Simulation summary

compound & case & theory & remark & lower limit of log10 of the uptake-rate ratio W(110)/Si3N4 at 150 °C & lower limit of log10 of the uptake-rate ratio W(110)/Si3N4 at 250 °C & lower limit of log10 of the uptake-rate ratio W(110)/Si3N4 at 350 °C & upper limit of log10 of the uptake rate on W(110) over that on Si3N4 at 150 °C & upper limit of log10 of the uptake rate on W(110) over that on Si3N4 at 250 °C & upper limit of log10 of the uptake rate on W(110) over that on Si3N4 at 350 °C \\
\hline
bare W(110) versus amorphous Si3N4 with 4.3 NH2 and 4.3 NH per nm² & initial uptake of HfCl4 after the inhibitor trimethylamine (100 Pa; a full layer wherever it stays), precursor at 10 Pa & transition-state theory on r²SCAN+rVV10 (no better than guessing on published processes) & this method missed its lab check on sticking probabilities; first steps on ideal surfaces, not a film's selectivity; one patch of a glass that a learned potential made; the limits are for a further step that takes 1 s or no time; the slab has a lower form; this approach missed its lab check on selectivity; uptake on Si3N4 may be too high; uptake on W(110) is rough & -6.2 & -8.4 & -9.9 & -2.5 & -2.9 & -3.1 \\